Simulation summary

DFT-PBE gives ordered Cd0.5Hg0.5Se (space group P-4m2, no. 115) (+1% (001) biaxial strain, out-of-plane dimension fixed) a total energy per atom referenced to zero strain of 1.686 meV/atom and a half-trace of the in-plane stress tensor (compression negative) of 0.877 GPa. rev-vdW-DF2 gives Ga2AsBr (space group R3m, no. 160) (+0.5% isotropic strain within the (0001) plane) a total energy per atom referenced to zero strain of 0.251 meV/atom and a half-trace of the in-plane stress tensor (compression negative) of 0.380 GPa. DFT-PBE predicts that a sheet of ScSb3Se2Te4 (+4.8% uniaxial strain in its plane, at right angles to a shortest lattice vector, other dimensions held) has a total energy per atom referenced to zero strain of 8.569 meV/atom and a uniaxial stress as force per unit width (positive for tension) of 1.698 N/m. DFT-PBEsol gives GaPO4 (space group I-4, no. 82) (under uniaxial strain of +3.6% in the [110] direction, other dimensions fixed) a total energy per atom referenced to zero strain of 1.809 meV/atom and a uniaxial stress σ (positive in tension) of 1.480 GPa. rigid-ion Morse (force field) gives SnMg2SiO6 (space group R3, no. 146) (+3.6% uniaxial strain parallel to [0001]) a total energy per atom referenced to zero strain of 9.152 meV/atom and a uniaxial stress σ (positive in tension) of 7.790 GPa. DFT-PBEsol predicts that Cs2PtI6 (space group Fm-3m) (+2.4% biaxial strain in the (001) plane) has a total energy per atom referenced to zero strain of 1.862 meV/atom and a half-trace of the in-plane stress tensor (compression negative) of 0.292 GPa. DFT-r2SCAN gives Sn2GeSe3 (space group P-3m1, no. 164) (under +3% shear between [11-20] and [0001]) a total energy per atom referenced to zero strain of 3.782 meV/atom and a tangential stress of 1.589 GPa. DFT-r2SCAN gives SnPbSeTe (space group P4/mmm, no. 123) (+3.6% isotropic strain within the (001) plane) a total energy per atom referenced to zero strain of 28.44 meV/atom and a half-trace of the in-plane stress tensor (compression negative) of 3.705 GPa. PBE+D3(BJ) predicts that SiO2 (space group Fd-3m) (+2.4% uniaxial strain along [001]) has a total energy per atom referenced to zero strain of 2.484 meV/atom and a uniaxial stress σ (positive in tension) of 2.058 GPa. SevenNet-0 (machine-learned potential) gives Ga8P3As2Sb3 (space group Pm, no. 6) (-1.2% isotropic strain within the (100) plane) a total energy per atom referenced to zero strain of 2.079 meV/atom and a half-trace of the in-plane stress tensor (compression negative) of -1.146 GPa. PET-OMAD-S (machine-learned potential) predicts that a sheet of ordered W0.5Mo0.5S2 (isotropic in-plane strain of +0.75%) has a total energy per atom referenced to zero strain of 1.724 meV/atom and a mean in-plane stress (σxx + σyy)/2 (negative in compression) of 1.281 N/m. PET-OMat-S (machine-learned potential) gives Al7Au3Lu (space group R-3c, no. 167) (-0.5% uniaxial strain parallel to [11-20]) a total energy per atom referenced to zero strain of 0.197 meV/atom and a uniaxial stress σ (positive in tension) of -0.699 GPa. PET-OMAD-S (machine-learned potential) predicts that InSbPAs (space group Pmm2) (+1.5% biaxial strain in the (010) plane) has a total energy per atom referenced to zero strain of 2.461 meV/atom and a half-trace of the in-plane stress tensor (compression negative) of 0.922 GPa. GFN1-xTB (tight binding) predicts that Al6P5As (space group P3m1, no. 156) (+2% (0001) biaxial strain, out-of-plane dimension fixed) has a total energy per atom referenced to zero strain of 8.132 meV/atom and a half-trace of the in-plane stress tensor (compression negative) of 2.880 GPa. rev-vdW-DF2 gives ScGe2SbTe5 (space group P3m1) (+1% biaxial strain in the (0001) plane) a total energy per atom referenced to zero strain of 1.432 meV/atom and a half-trace of the in-plane stress tensor (compression negative) of 0.808 GPa. CHGNet 0.3.0 (machine-learned potential) predicts that InBa2SbSe5 (space group Cmc2_1, no. 36) (+3% (001) biaxial strain, out-of-plane dimension fixed) has a total energy per atom referenced to zero strain of 6.741 meV/atom and a half-trace of the in-plane stress tensor (compression negative) of 1.095 GPa.